Calculated properties

[r2SCAN] Ca₂RuOsO₆ in P2₁/m, #11: magnetisation = 0.41 T, spin polarisation at Fermi level = -99 %
[r2SCAN] Sc₂Co₅AlB₂ in P4/mbm, #127: magnetisation = 0.015 T, spin polarisation at Fermi level = -5 %
[r2SCAN+U] Li2MnP2O7 in P21/c: magnetisation = 0.44 T
[r2SCAN] HfV₄Mo in F4̄3m, #216: magnetisation = 0.053 T, spin polarisation at Fermi level = -21 %
[r2SCAN+rVV10] ReH₆Cl₁₂ in P1̄, #2: magnetisation = 0.029 T
[r2SCAN] VFe₅ in P4/mmm, #123: magnetisation = 1.74 T, spin polarisation at Fermi level = -24 %
[r2SCAN] TaWNi14 in P4/mmm: magnetisation = 0.25 T, spin polarisation at Fermi level = -79 %
[r2SCAN] Mg₃Ti₃In₂ in Amm2, #38: magnetisation = 0.32 T, spin polarisation at Fermi level = -18 %
[r2SCAN] BaIn(AsO₄)₂ in C2/m, #12: magnetisation = 0.062 T, spin polarisation at Fermi level = -98 %
[r2SCAN] Y8IrZn2 in C2/m: magnetisation = 0.013 T, spin polarisation at Fermi level = 1 %
[r2SCAN] TaCo₂Ir in P4/mmm, #123: magnetisation = 0.36 T, spin polarisation at Fermi level = -63 %
[r2SCAN] LaZnSi in I4̄m2, #119: magnetisation = 0.039 T, spin polarisation at Fermi level = 9 %
[r2SCAN] MoCrRh₆ in P4/mmm, #123: magnetisation = 0.24 T, spin polarisation at Fermi level = 36 %
[r2SCAN+U] Ni2MnIrO8 in Cmmm: magnetisation = 0.14 T, spin polarisation at Fermi level = -34 %
[r2SCAN] V₆NiGe in Pm3̄, #200: magnetisation = 0.35 T, spin polarisation at Fermi level = 24 %
[r2SCAN] LaCu3Pd4O12 in Im-3: magnetisation = 0.18 T, spin polarisation at Fermi level = -11 %
[r2SCAN] CdCrPuO6 in P-31c: magnetisation = 0.41 T
[r2SCAN+rVV10] Cu₃WTe₄ in P4̄3m, #215: magnetisation = 0.054 T, spin polarisation at Fermi level = 67 %
[r2SCAN] TiMn₄Pt₁₅ in P4/mmm, #123: magnetisation = 0.72 T, spin polarisation at Fermi level = 21 %
[r2SCAN+rVV10] C₅H₁₀Cl₃MoO₂ in P1̄, #2: magnetisation = 0.047 T
[r2SCAN] WMo₂Cr in P4mm, #99: magnetisation = 0.035 T, spin polarisation at Fermi level = -14 %
[r2SCAN] ordered Sr₀.₈₇₅Ca₀.₁₂₅ in Fm3̄m, #225: magnetisation = 0.042 T, spin polarisation at Fermi level = -3 %
[r2SCAN] Ba₄Sr₃Ca₂ in C2/m, #12: magnetisation = 0.010 T
[r2SCAN] CuGeF₆ in P2₁/c, #14: magnetisation = 0.13 T